Calculated properties

We ran r²SCAN on a freestanding sheet of Hf3SeS4Te and found that its electron affinity χ is 4.95 eV.
When InGa2Al2As5(11-20) surface (R3m) (4.1 Å thin film) is calculated with PBEsol, the electron affinity χ is 3.73 eV.